Computed values

Crystal & System & Functional & Remark & net Al growth per cycle at 400 °C [atoms/nm²] & net Ru growth per cycle at 400 °C [atoms/nm²] \\
\hline
thermal ALD of RuAl on Al-terminated RuAl(100) from Ru(tmm)(CO)3, then AlH(CH3)2 & doses: 10 Pa for 2 s then 100 Pa for 10 s, with 5 s purges, tmm: trimethylenemethane & a mean-field microkinetic model on optB88-vdW//rev-vdW-DF2 (worse than guessing on published processes) & this model missed its lab check; growth from the precursor alone may be false; the model has no sink for the precursor's carbon, so any that stays limits growth; the cycles deposit an excess of the co-reactant's metal, off the film's composition, with solid C favoured; the co-reactant alone keeps depositing its own metal & 200 & 1.6 \\